DFT results

* BaAl$_{2}$SnO$_{6}$ [No. 155]: GGA-PBEsol crystallographic density D$_{x}$ 6.090 g/cm³, average distance from each atom to its closest neighbor 2.001 Å, lattice parameter along the a axis 5.353 Å, lattice parameter c 13.38 Å, average nearest-neighbor distance at the 3-coordinate Sn site 2.060 Å
* PdNiGe$_{2}$ [No. 11], under biaxial strain of -1.5% in the (010) plane: CHGNet 0.3.0 (machine-learned potential) strain energy per atom 1.556 meV/atom, ⟨σ$_{∥}$⟩ (tension positive) -0.958 GPa
* LiAg [No. 156], uniaxial strain ∥ [11-20]: +3%, transverse dimensions constant: GGA-PBE electronic DOS in a window of about ±0.2 eV centered on the Fermi energy 0.346 states/eV per atom, avg. Fermi velocity v$_{F}$ 9.502 10⁵ m/s
* ThGa$_{12}$ [No. 225]: GGA-PBEsol compression modulus 63 GPa
* NiAs-type CrSb [P63/mmc], started as P63/mmc: AM05 total magnetic moment per atom 1.40 Bohr magnetons per atom
* GaAlPSb [No. 156]: GGA-PBE atomic volume 25.1 Å3/atom
* Cd$_{5}$S$_{3}$Se$_{2}$ [No. 119]: LDA (remark: doubtful: it includes the strain energy of another functional's geometry) E$_{f}$ -0.60 eV per atom
* In$_{3}$PAsSb [No. 44]: PET-OMat-S (machine-learned potential) lowest optical phonon frequency at Γ (imaginary shown as negative) 41.22 1/cm
* Rb$_{4}$GaVF$_{12}$ [No. 164], under uniaxial strain of +1.5% in the [0001] direction: r2SCAN+D3(BJ) strain energy per atom 0.224 meV/atom, uniaxial stress (tension positive) 0.293 GPa
* SnGe5Se2Te4 [Cm], +2% uniaxial strain along [001], other dimensions held: GGA-PBE average distance from each atom to its closest neighbor 2.765 Å, smallest first-neighbour distance of tin 2.849 Å, maximum first-shell Sn–neighbour separation r$_{max}$ 3.335 Å
* MgCd$_{2}$P$_{2}$ [No. 164], at 6 GPa: GGA-PBEsol calculated smallest valence-to-conduction band gap at the same k-point 0.840 eV
* InAu2As2P [P3m1]: PET-OMat-S (machine-learned potential) atomic volume 25.2 Å3/atom
* In$_{7}$P$_{6}$As [No. 160], under biaxial strain of -0.8% in the (0001) plane: PET-OMat-S (machine-learned potential) strain energy per atom 1.342 meV/atom, ⟨σ$_{∥}$⟩ (tension positive) -1.009 GPa
* ZrSeS [P3m1]: r²SCAN electron band mass 0.66 m₀
* Sr$_{2}$CaRu$_{3}$O$_{9}$ [No. 123]: r2SCAN+D3(BJ)-ATM electronic DOS in a window of about ±0.4 eV centered on the Fermi energy 0.265 states/eV per atom, spin polarisation near the Fermi level -60.44 %, highest spin moment of any atom 1.145 Bohr magnetons
* SrHfCu8Ge2 [Cmmm], -1.6% biaxial strain in the (010) plane: PET-OMAD-S (machine-learned potential) atomic volume 14.3 Å3/atom